DFT results

LAK gives TiSi2Se6 [P-31m] a mean atomic volume of 21.3 Å3/atom.
MACE-MPA-0 (machine-learned potential) predicts that Mg3Co4Si4 [I-43m] has a mean atomic volume of 14.9 Å3/atom.
HSEsol gives Ti3Fe2Ga3 [P-62m] a calculated energy band gap of 0.00 eV.
r2SCAN+rVV10 gives LiTlZrF6 [P312] a calculated energy band gap of 5.76 eV.